Computed values

DFT-r2SCAN run on Sr3Zn4Si4 (#71) finished: C44 = 43.2 GPa, C55 = 61.6 GPa, C66 = 41.3 GPa
DFT-r2SCAN run on ordered YGe0.75Si0.25 (#25) finished: C11 = 167 GPa, C12 = 70.2 GPa, C13 = 20.5 GPa, C22 = 165 GPa, C23 = 38.7 GPa, C33 = 197 GPa
DFT-r2SCAN run on Lu2ZnO4 (#12) finished: C44 = 41.6 GPa, C55 = 74.0 GPa, C66 = 88.2 GPa, C15 = -44.1 GPa, C25 = -32.4 GPa, C35 = -12.0 GPa
r2SCAN+rVV10 run on CuTaPS5 (#2) finished: C24 = -1.1 GPa, C25 = 1.0 GPa, C26 = 0.3 GPa, C34 = 2.2 GPa, C35 = -0.7 GPa, C36 = 0.8 GPa
DFT-r2SCAN run on ordered In1.75Ga0.25O3 (#15) finished: C11 = 266 GPa, C12 = 129 GPa, C13 = 128 GPa, C22 = 261 GPa, C23 = 126 GPa, C33 = 258 GPa
DFT-r2SCAN run on SrNi3Ga2 (#191) finished: C11 = 170 GPa, C12 = 61.3 GPa, C13 = 79.9 GPa, C33 = 228 GPa, C44 = 64.1 GPa
r2SCAN+U run on V2SiO4 (Fd-3m) finished: C11 = 384 GPa, C12 = 114 GPa, C44 = 94.6 GPa
DFT-r2SCAN run on Rb2LiAsO4 (#36) finished: C44 = 11.0 GPa, C55 = 8.0 GPa, C66 = 8.1 GPa
DFT-r2SCAN run on LuCoGe (Pnma) finished: C44 = 90.5 GPa, C55 = 80.6 GPa, C66 = 76.2 GPa
DFT-r2SCAN run on La5PtAg4 (#123) finished: C11 = 83.1 GPa, C12 = 47.0 GPa, C13 = 49.6 GPa, C33 = 78.0 GPa, C44 = 13.9 GPa, C66 = 19.4 GPa
DFT-r2SCAN run on ZnGaAl5 (#123) finished: C11 = 99.5 GPa, C12 = 88.0 GPa, C13 = 54.6 GPa, C33 = 107 GPa, C44 = 22.1 GPa, C66 = 38.2 GPa
DFT-r2SCAN run on northupite (Na3Mg(CO3)2Cl) finished: C11 = 92.1 GPa, C12 = 35.2 GPa, C44 = 37.9 GPa